Simulation summary

| Crystal | System | Method | Remark | Result |
|---|---|---|---|---|
| Nb(110) + 0.8 F nm⁻² (terrace) | etch step *NbF + *F → NbF2(g) (the Nb is an adatom, and takes F from the terrace), surface unit cell of 1.23 nm² | rev-vdW-DF2//r2SCAN+rVV10 | not checked against measurements; a higher saddle may lie on the way | activation energy barrier 0.39 eV; reverse barrier from the adsorbed products 0.81 eV |
| amorphous Si₃N₄ terminated with 4.3 F atoms and 4.3 NH groups per nm² | etch step (*N)2SiF2 + CHF3(g) → (*N)SiF3 + *N(CHF2) (CHF3 breaking the Si-N back bond; once the site has reacted with 1 HF), Si center, neighbors before reaction F (1.58 Å), F (1.58 Å), N (1.72 Å) and N (1.74 Å), scission of the 1.72 Å bond, 1.16 nm² cell | RPBE//r2SCAN+rVV10 | r2SCAN+rVV10 missed its lab check on barriers; its edge-sharing tetrahedra may be unusually reactive; one patch of a glass that a learned potential made; one site of one small amorphous model; the surface is metastable, as it has a lower form | ΔE‡ relative to the adsorbed reactants 3.14 eV; transition-state energy relative to the separated reactants 3.18 eV; energy barrier for the reverse reaction 3.16 eV; overall Ea (max. rise from any state to a later state) 3.18 eV |
| Si0.5Ge0.5(100)-(2×1), with one H on each dimer atom | etch step (*Ge)(*GeH)(*Si)Si(OH) + H2O(g) + H2O(g) → (*GeH)(*Si)Si(OH)2 + *GeH + H2O(g) (H2O breaking the Si-Ge back bond, with a second H2O as the proton's relay), at the Si that starts bonded to O at 1.66, Si at 2.36, Ge at 2.40 and Ge at 2.47 Å, whose 2.40 Å bond breaks, 1.22 nm² cell | HSE06-D3(BJ)//r2SCAN+rVV10 | r2SCAN+rVV10 missed its lab check on barriers; one random arrangement of the alloy | ΔE‡ relative to the adsorbed reactants 1.68 eV; transition-state energy relative to the separated reactants 0.78 eV; reverse barrier from the adsorbed products 1.22 eV |
| clean Cu(111) surface | reaction OctPO3H2 → C8H18O3P* + H* (by O-H scission; OctPO3H2 = octylphosphonic acid), 1.48 nm² surface unit cell | RPBE//r2SCAN+rVV10 | r2SCAN+rVV10 missed its lab check on barriers; crowded by its periodic images | transition-state energy relative to the adsorbed state 1.01 eV; transition-state energy relative to the separated reactants 1.55 eV |
| H-covered Ge(110) | reaction GeH4(g) + H* → GeH3* + H2(g) (exchange with a surface group; the molecule's Ge atom gives one of its own H atoms to the leaving group, and takes the surface's) at a surface Ge atom, 1.36 nm² cell | RPBE//r2SCAN+rVV10 | not checked against measurements; the saddle covers only part of the step | forward reaction barrier from the adsorbed state 2.00 eV; transition-state energy relative to the separated reactants 2.08 eV; reverse barrier from the adsorbed products 2.14 eV; overall energy barrier including desorption (largest rise from any state to a later one) 2.08 eV |
| hydroxylated α-cristobalite SiO₂(101) with 4.9 single silanols per nm² | reaction O-H* + CoCp2 → O-Co(C5H5)* + CpH (first ligand exchange), surface cell area 1.63 nm² | HSE06-D3(BJ)//r2SCAN+rVV10 | r2SCAN+rVV10 missed its lab check on barriers; a higher saddle may lie on the way; a spin crossing wasn't calculated | forward reaction barrier from the adsorbed state 1.18 eV; transition-state energy relative to the separated reactants 0.41 eV; reverse barrier from the adsorbed products 0.67 eV |
| F-covered amorphous HfO₂ (6.7 F atoms/nm²) | ligand transfer F* + HI → I* + HF, which hands I to a top Hf atom (originally bonded to 5 F and 1 O), surface unit cell of 1.19 nm² | r2SCAN+rVV10 | this method missed its lab check on barriers; one patch of a glass that a learned potential made; the barrier may be largely the molecule's release from another site; the products lie above the transition state; the saddle covers only part of the step; the surface is metastable, as it has a lower form | intrinsic barrier from the adsorbed state 0.71 eV; transition-state energy relative to the separated reactants 0.10 eV; overall barrier including desorption (largest rise from any state to a later one) 0.89 eV |
| (001)-(2×1) surface of Si₀.₇₅Ge₀.₂₅ strained to silicon (−1.0%), hydrogen-terminated away from the reaction site | reaction Si2H6(g) → SiH3* + SiH3* (dissociative adsorption; SiH3 goes to the Si atom and SiH3 to the Ge atom) at the two atoms of one dimer (bare Si and bare Ge), surface cell area 2.36 nm² | HSE06-D3(BJ)//r2SCAN+rVV10 | r2SCAN+rVV10 missed its lab check on barriers; one random arrangement of the alloy | forward reaction barrier from the adsorbed state 0.72 eV; transition-state energy relative to the separated reactants 0.07 eV; activation energy for the back reaction 2.66 eV; energetic span of the reaction path (largest rise from any state to a later one) 0.72 eV |
| bare anatase TiO2(101) | reaction HfCl4 → HfCl3* + Cl* (dissociative adsorption), 1.16 nm² cell | r2SCAN+rVV10 | this method missed its lab check on barriers; a higher saddle may lie on the way | forward reaction barrier from the adsorbed state 1.01 eV; transition-state energy relative to the separated reactants -1.63 eV; activation energy for the back reaction 0.29 eV |
| 4H-SiC(0001), with one OH on each top Si atom | reaction O-H* + SiMe3(NMe2) → O-SiMe3* + HNMe2 (first ligand exchange), surface cell area 0.98 nm² | HSE06-D3(BJ)//r2SCAN+rVV10 | r2SCAN+rVV10 missed its lab check on barriers; on the hexagonally stacked one of this polytype's two terraces | forward reaction barrier from the adsorbed state 1.73 eV; transition-state energy relative to the separated reactants 1.12 eV; reverse barrier from the adsorbed products 2.21 eV; overall energy barrier including desorption (largest rise from any state to a later one) 1.73 eV |
| amorphous MoO3 with 4.1 OH per nm² (a model of molybdenum's native oxide) | reaction Hf(NMe2)4 → Hf(NMe2)3* + NMe2* (Hf(NMe2)4 = tetrakis(dimethylamido)hafnium) at a full inhibitor layer of acetic acid (bound by AcOH + OH* → C2H3O2* + H2O; 4.1 per nm²), less one molecule per cell,, 1.46 nm² cell | r2SCAN+rVV10 | not checked against measurements; from a constrained structure, not a true saddle; its electronic state is in doubt; one patch of a glass that a learned potential made; the reference layer relaxed to a lower form | transition-state energy relative to the adsorbed state 0.53 eV |
| clean Mo(110) surface | reaction Hf(NMe2)4 → Hf(NMe2)3* + NMe2* (Hf(NMe2)4 = tetrakis(dimethylamido)hafnium), 1.12 nm² surface unit cell | optB88-vdW//r2SCAN+rVV10 | r2SCAN+rVV10 missed its lab check on barriers; a higher saddle may lie on the way | transition-state energy relative to the adsorbed state 0.50 eV; transition-state energy relative to the separated reactants -2.76 eV |
| amorphous Al₂O₃ with 7.2 OH per 100 Å² of surface | reaction O-H* + RuO4 → O-RuO3(OH)*, 1.11 nm² surface unit cell | optB88-vdW//r2SCAN+rVV10 | r2SCAN+rVV10 missed its lab check on barriers; includes a surface proton's move; one patch of a glass that a learned potential made; other bonds change too; the slab has a lower form | transition-state energy relative to the adsorbed state 1.28 eV |
| H-containing amorphous SiOCN (11 at.% H, simulated as Si₄₀O₄₀N₁₈C₁₀H₁₄) | reaction Si-N + NH3 → Si-NH2 + H-N of one molecule with one Si-N bond, reaction at the bond whose TS lies lowest of those examined | PBE0-D3(BJ) on r2SCAN+rVV10 geometries | barely checked against measurements; the glass is a bond-switching model; probably about 0.2 eV too low, to judge by coupled cluster on molecules; includes the molecule's move from another atom, where it may react more easily | energy barrier relative to the most stable pre-reaction complex at the bond 0.73 eV |
| otherwise clean Si(001)-2×1 at ε∥ = −3.0% | reaction PH2* → PH* + H* (decomposition of an adsorbed fragment; the group's H moves to a surface Si atom that is two bonds from its site, and its P atom bonds to a surface Si atom that is two bonds from its site) at the two atoms of one dimer (Si-PH2 and Si-H), surface cell area 2.22 nm² | r2SCAN+rVV10 | this method missed its lab check on barriers; a bare dimer is flat rather than buckled in some state | barrier height 0.86 eV; activation energy for the back reaction 1.27 eV |
| amorphous Ta₂O₅ with 4.7 OH per 100 Å² of surface | reaction C3H9OSi* + H2 → C3H10OSi + H* at a full inhibitor layer of (dimethylamino)trimethylsilane (bound by SiMe3(NMe2) + H* → SiC3H9* + C2H7N; 3.9 per nm²), 1.27 nm² surface unit cell | ωB97M-V//r2SCAN+rVV10 | r2SCAN+rVV10 missed its lab check on layers' densities and losses; one patch of a glass that a learned potential made; the slab has a lower form | transition-state energy relative to the adsorbed state 1.79 eV; transition-state energy relative to the separated reactants 1.71 eV; E(adsorbed products) − E(separated reactants) 1.59 eV; overall reaction energy, separated reactants to separated products 2.29 eV; ΔE_rxn (separated reactants → separated products, surface annealed) 1.84 eV; byproduct desorption energy, E_des 0.70 eV |
| hydroxylated wurtzite ZnO(0001), with 5.6 bridging OH per nm² | reaction O-ZnEt* + N2O → O-Zn(OEt)* + N2 (oxidant's insertion; following O-H* + ZnEt2 → O-ZnEt* + C2H6; the grafted Zn is bonded to one O and one OH of the surface), 1.08 nm² cell | HSE06-D3(BJ)//r2SCAN+rVV10 | not checked against measurements; a structure isn't fully relaxed; the polar slab has an unscreened field | forward reaction barrier from the adsorbed state 1.96 eV; transition-state energy relative to the separated reactants 1.66 eV; reverse barrier from the adsorbed products 4.66 eV; overall energy barrier including desorption (largest rise from any state to a later one) 1.96 eV |
| Cu₂O(100) with a bridging OH density of 5.6 nm⁻², as a model of the native oxide on Cu | reaction O-H* + SiMe2(NMe2)2 → O-SiMe2(NMe2)* + HNMe2 (SiMe2(NMe2)2 = bis(dimethylamino)dimethylsilane), 1.43 nm² surface unit cell | rev-vdW-DF2//r2SCAN+rVV10 | r2SCAN+rVV10 missed its lab check on barriers | transition-state energy relative to the adsorbed state 0.84 eV; transition-state energy relative to the separated reactants -0.03 eV |
| clean W(110) surface | reaction HfCp(OMe)3 → Hf(OMe)3* + C5H5* (HfCp(OMe)3 = (cyclopentadienyl)trimethoxohafnium), 1.13 nm² surface unit cell | rev-vdW-DF2//r2SCAN+rVV10 | r2SCAN+rVV10 missed its lab check on barriers | transition-state energy relative to the adsorbed state 1.28 eV; transition-state energy relative to the separated reactants -2.02 eV |
| amorphous WO₃ with 4.1 OH/nm² (model of the native oxide on W) | reaction OH* + BuPO3H2 → O2P(OH)Bu* + H2O (BuPO3H2 = butylphosphonic acid), 1.46 nm² surface unit cell | rev-vdW-DF2//r2SCAN+rVV10 | r2SCAN+rVV10 missed its lab check on barriers; from a constrained structure, not a true saddle; one patch of a glass that a learned potential made | transition-state energy relative to the adsorbed state 1.14 eV; transition-state energy relative to the separated reactants -0.44 eV |
| otherwise bare AlN(0001) with a 2x2 array of Al adatoms | reaction NH3(g) → NH2* + H* (dissociative adsorption; NH2 goes to the Al rest atom and H to the Al adatom) at an adatom and the nearest rest atom (bare Al and bare Al), 1.00 nm² surface cell | r2SCAN+rVV10 | this method missed its lab check on barriers | barrier height ΔE‡ referenced to the adsorbed reactant state 0.92 eV; transition-state energy relative to the separated reactants -1.21 eV; backward energy barrier 0.90 eV |
| fluorinated monoclinic ZrO2(-111), with 18.0 F per nm² | etch step *ZrF4 + *O + HF(g) + H2O(g) → *ZrF4-F + *O-H + H2O(g) (HF splitting its H-F bond over ZrF4 and O, with H2O as the proton's relay), at a site with one Zr that starts bonded to O at 1.97, O at 1.99, O at 2.24, F at 2.02, F at 2.07, F at 2.16 and F at 2.36 Å, 1.33 nm² cell | r2SCAN+rVV10 | not checked against measurements; a barrierless path may exist; a better way to the gas may need less; a higher saddle may lie on the way; no saddle was found; the surface is metastable, as it has a lower form | ΔE‡ relative to the initial state of the path 2.28 eV |
| Rh(111) clean surface | reaction MoF6 → MoF5* + F* (dissociative adsorption), surface cell area 0.99 nm² | r2SCAN+rVV10 | this method missed its lab check on barriers; r2SCAN+rVV10's magnetism here may be an artefact | forward reaction barrier from the adsorbed state 0.32 eV; transition-state energy relative to the separated reactants -1.27 eV; activation energy for the back reaction 0.03 eV; energetic span of the reaction path (largest rise from any state to a later one) 0.32 eV |
| pristine (100) surface of TiN | reaction GaMe3 → C3H8Ga* + H* (by C-H scission, with the H going to the surface's N; GaMe3 = trimethylgallium), 1.16 nm² surface unit cell | r2SCAN+rVV10 | this method missed its lab check on barriers | transition-state energy relative to the adsorbed state 1.37 eV; transition-state energy relative to the separated reactants -0.21 eV |